Calculated properties

crystal & space group & case & theory & remark & result \\
\hline
Cd4TeS3 & R3m & - & HSE06 + spin-orbit coupling & - & undoped Seebeck coefficient at 300 K -218 uV/K; undoped Seebeck coefficient at 600 K -136 uV/K; undoped Seebeck coefficient at 900 K -114 uV/K \\
PdMgBi$_{2}$O$_{6}$ & No. 14 & evaluated at temperature T = 300 K & r2SCAN & - & frequency at 50% cumulative lattice thermal conductivity for 100 nm grains 51 cm-1; frequency at 90% cumulative lattice thermal conductivity for 100 nm grains 219 cm-1 \\
Li$_{2}$SiO$_{3}$ & No. 36 & evaluated at temperature T = 600 K & r2SCAN & - & percentage ratio of third-order to harmonic forces under classical thermal sampling 22; percent of heat-carrying phonon scattering due to four-phonon processes 13; 100 × κ$_{C}$/(κ$_{P}$ + κ$_{C}$) 13 \\
TaKB$_{2}$O$_{6}$ & No. 31 & - & r2SCAN & has imaginary modes & maximum polar LO phonon wavenumber 1536 cm-1 \\
2H-MoS$_{2}$ & No. 194 & conduction electrons & r²SCAN + spin-orbit coupling & The undoped crystal's own electrons and holes change the coefficient by 10 μV/K or more up to 10¹⁸ per cm³ at 900 K, and the second set's often at heavier doping and lower temperature too. Those values hang on the gap, and on giving electrons and holes the same relaxation time. r2SCAN usually makes a gap too narrow. HSE06 gives these bands a gap of 1.42 eV & thermoelectric power (TEP) at 300 K with doping of 1e+18 per cubic centimetre -633 uV/K; thermoelectric power (TEP) at 300 K with doping of 1e+19 per cubic centimetre -435 uV/K; thermoelectric power (TEP) at 300 K with doping of 1e+20 per cubic centimetre -242 uV/K; thermoelectric power (TEP) at 300 K with doping of 1e+21 per cubic centimetre -87 uV/K \\
SrZnOTe & P63mc & - & r2SCAN & - & one-dimensional r.m.s. amplitude of vibration of strontium atoms at 0 K 0.043 Å; one-dimensional r.m.s. amplitude of vibration of zinc atoms at 0 K 0.048 Å; one-dimensional r.m.s. amplitude of vibration of oxygen atoms at 0 K 0.061 Å; one-dimensional r.m.s. amplitude of vibration of tellurium atoms at 0 K 0.039 Å \\
TaSr$_{3}$P$_{3}$O & No. 62 & - & r²SCAN+rVV10 & - & average on-site harmonic force constant for strontium 85 N/m; average on-site harmonic force constant for tantalum 447 N/m; average on-site harmonic force constant for phosphorus 133 N/m; average on-site harmonic force constant for oxygen 207 N/m \\
beta-zinc tetraborate & - & 300 K & r2SCAN & - & percentage ratio of third-order to harmonic forces under classical thermal sampling 10; percent of heat-carrying phonon scattering due to four-phonon processes 3; 100 × κ$_{C}$/(κ$_{P}$ + κ$_{C}$) 2 \\
Ag2MgGeO4 & I-4 & - & r2SCAN & - & electron Fröhlich parameter α$_{e}$ 1.52; e⁻ polaron binding energy 63 meV; electron polaron mass 0.41 mₑ; Frohlich coupling strength for holes 5.74; averaged LO-phonon energy E$_{LO}$ 41 meV \\
ZnSrO$_{2}$ & No. 152 & - & r2SCAN & - & highest linear electro-optical (Pockels) coefficient 3.09 pm/V; maximum electro-optic figure of merit n³r 21.4 pm/V; maximum n³r/ε with ε along the applied field 1.41 pm/V \\
KAg$_3$Mn(CN)$_6$ & P312, No. 149 & - & r2SCAN & - & root mean square atomic displacement (K, ∥ c, 298 K) 0.193 Å; rms thermal displacement of K atoms normal to the c axis at 298 K 0.181 Å; root mean square atomic displacement (Ag, ∥ c, 298 K) 0.165 Å; rms thermal displacement of Ag atoms normal to the c axis at 298 K 0.234 Å; root mean square atomic displacement (Mn, ∥ c, 298 K) 0.107 Å; rms thermal displacement of Mn atoms normal to the c axis at 298 K 0.157 Å \\
In$_{5}$AuS$_{8}$ & No. 216 & - & r²SCAN + spin-orbit coupling & The undoped crystal's own electrons and holes change the coefficient by 10 μV/K or more up to 10²⁰ per cm³ at 300 K, up to 10²⁰ at 600 K and up to 10²¹ at 900 K, and the second set's often at heavier doping and lower temperature too. Those values, of which some even have their sign reversed, hang on the gap, and on giving electrons and holes the same relaxation time. r2SCAN usually makes a gap too narrow. HSE06 gives these bands a gap of 0.56 eV & undoped Seebeck coefficient at 300 K -104 uV/K; undoped Seebeck coefficient at 600 K -82 uV/K; undoped Seebeck coefficient at 900 K -79 uV/K \\
3R-MoSeS & - & holes & HSE06 + spin-orbit coupling & - & thermoelectric power (TEP) at 300 K with doping of 1e+18 per cubic centimetre 459 uV/K; thermoelectric power (TEP) at 300 K with doping of 1e+19 per cubic centimetre 264 uV/K; thermoelectric power (TEP) at 300 K with doping of 1e+20 per cubic centimetre 99 uV/K; thermoelectric power (TEP) at 300 K with doping of 1e+21 per cubic centimetre 27 uV/K \\
CuFeSb & No. 129 & - & r2SCAN & without LO-TO splitting & maximum zone-center phonon frequency (no LO-TO splitting) 243 cm-1 \\
Ge$_{2}$TeS$_{2}$ & No. 9 & evaluated at temperature T = 600 K & r²SCAN+rVV10 & - & percentage ratio of third-order to harmonic forces under classical thermal sampling 25; percent of heat-carrying phonon scattering due to four-phonon processes 34; 100 × κ$_{C}$/(κ$_{P}$ + κ$_{C}$) 38 \\
CaCrP2O7 & P-1 & - & HSE06 & - & optical permittivity ε$_{opt}$ 2.79; refractive index n 1.67; birefringence 0.029; electronic zero-frequency reflectivity R(0) 0.063; electronic polarizability 11.9 Å³ per formula unit \\
NpBa$_{3}$F$_{10}$ & No. 63 & - & r2SCAN & - & net spin moment 0.21 μ_B/atom \\
Ga$_{4}$GeS$_{7}$ & No. 7 & - & r2SCAN & without LO-TO splitting & maximum zone-center phonon frequency (no LO-TO splitting) 411 cm-1 \\
AlCu$_{2}$BiSe$_{4}$ & No. 121 & - & r²SCAN and r²SCAN+rVV10 & - & highest linear electro-optical (Pockels) coefficient 3.05 pm/V; maximum electro-optic figure of merit n³r 88.9 pm/V; maximum n³r/ε with ε along the applied field 6.13 pm/V \\
SrGa4 & I4/mmm & - & r2SCAN & - & energy below which phonons contribute half of the electrical resistivity at 77 K 8.8 meV \\
ScKH$_{2}$As$_{2}$O$_{8}$ & No. 15 & conduction electrons & r²SCAN + spin-orbit coupling & - & thermoelectric power (TEP) at 300 K with doping of 1e+18 per cubic centimetre -423 uV/K; thermoelectric power (TEP) at 300 K with doping of 1e+19 per cubic centimetre -231 uV/K; thermoelectric power (TEP) at 300 K with doping of 1e+20 per cubic centimetre -79 uV/K; thermoelectric power (TEP) at 300 K with doping of 1e+21 per cubic centimetre -20 uV/K \\
Mg$_{2}$Cs$_{3}$Cl$_{7}$ & No. 139 & - & HSE06 & - & optical permittivity ε$_{opt}$ 2.71; refractive index n 1.65; birefringence 0.011; electronic zero-frequency reflectivity R(0) 0.060; electronic polarizability 29.6 Å³ per formula unit \\
CuMoO4 & Cmcm & - & r2SCAN & without LO-TO splitting & maximum zone-center phonon frequency (no LO-TO splitting) 970 cm-1 \\
SnZn$_{2}$S$_{4}$ & No. 121 & evaluated at temperature T = 600 K & r2SCAN & - & frequency ω at which the normalized cumulative κ$_{L}$ reaches 50% 41 cm-1; frequency ω at which the normalized cumulative κ$_{L}$ reaches 90% 80 cm-1 \\